With PBEsol on rescaled r2SCAN geometries, we obtain for interstitial Cl in ScAl (Pm-3m) (most stable site, Cl next to 2 Al and 4 Sc, Cl taken from HCl with release of H2) (remark: not checked against measurements) a solution energy (without zero-point energy) of 1.65 eV and a solution energy (with zero-point energy from r2SCAN) of 1.66 eV.